Computed values

[Boltzmann equation in r2SCAN, with Mg's mass set to 97.2] H2Mg in Pa-3, temperature: 300, mass of: Mg, mass: 97.2: share of the lattice thermal conductivity that is tunnelling between modes at 300 K by the Boltzmann equation in r2SCAN, with one element's mass changed = 4 %, share of the heat-carrying phonons' scattering that is by four-phonon collisions at 300 K by the Boltzmann equation in r2SCAN, with one element's mass changed = 3 %, free path beyond which half of the heat is carried at 300 K by the Boltzmann equation in r2SCAN, with one element's mass changed = 15.0 nm, lattice thermal conductivity along a at 300 K by the Boltzmann equation in r2SCAN, with one element's mass changed = 6.91 W/(m K), lattice thermal conductivity along b at 300 K by the Boltzmann equation in r2SCAN, with one element's mass changed = 6.91 W/(m K), lattice thermal conductivity along c at 300 K by the Boltzmann equation in r2SCAN, with one element's mass changed = 6.91 W/(m K)